{"compound": "CsCl-type RuSi", "space_group": "Pm-3m, cubic", "system": "Ga replacing Si (GaSi), 1 out of 16", "method": "DFT-PBEsol", "substitution energy [eV]": 0.34}
{"compound": "tetragonal AgCuZn2 (110) surface", "space_group": "P4/mmm, tetragonal", "system": "4.3 Å thick film", "method": "PBE+D3", "remark": "doubtful: it includes the strain energy of another functional's geometry", "surface energy [J/m²]": 1.50}